With r2SCAN, with faces that a learned potential relaxed and DFT didn't, we obtain for B<sub>2</sub>Ni<sub>5</sub>O<sub>10</sub>Zr [Pnma] a formation energy of a 5 nm nanoparticle from MLIP-relaxed slabs (no DFT relaxation) of -1.861 eV/atom. With r2SCAN, we obtain for Ag<sub>8</sub>B<sub>7</sub>C<sub>32</sub>N<sub>32</sub>Nb [R3] a shear modulus G of 3 GPa and a Young's modulus E of 7 GPa. Calculations on rubidium dysprosium selenide (RbDySe<sub>4</sub>) [P4/nbm] with HSE06 (remark: 4f levels left out) yield a calculated E<sub>g</sub> (direct) of 2.09 eV. With r2SCAN, we obtain for SSc<sub>6</sub>Se<sub>2</sub> [P2<sub>1</sub>/c] a shear modulus G of 43 GPa and a Young's modulus E of 107 GPa. Calculations on GeSnTe<sub>3</sub> [P-31m] with r2SCAN+rVV10 yield an average volume per atom of 31.9 Å³/atom. Calculations on the (0001) surface of 8H-SiC [P63mc] with r2SCAN (remark: may be polar) yield a surface energy σ of 4.27 J/m^2. In the lab, SiC (hexagonal, P63mc) shows a mean surface energy of 3 J/m². Calculations on titanium antimonide (Ti<sub>8</sub>Sb) [I4/mmm] with r2SCAN yield a mass per unit volume of 5.29 g/cc, an energy relative to competing phases of 45 meV/atom, a cohesive energy of 4.60 eV/atom and a Fermi-level density of states of 1.11 per eV per atom. With r2SCAN+rVV10, we obtain for a (102) slab of neodymium copper sulfide (NdCuS<sub>2</sub>) [P2<sub>1</sub>/c] a surface energy σ of 0.69 J/m^2.